Simulation summary

PBEsol predicts that a (110) slab of AlRu (ca. 12 Å thick, outermost aluminum exchanged for zirconium) has a density of states within about 0.2 eV of the Fermi level of 0.767 states/eV per atom.
r²SCAN gives BiAgRb2Br6 (P4/mmm, no. 123) (remark: doubtful) a density of states within about 0.4 eV of the Fermi level of 0.092 states/eV per atom.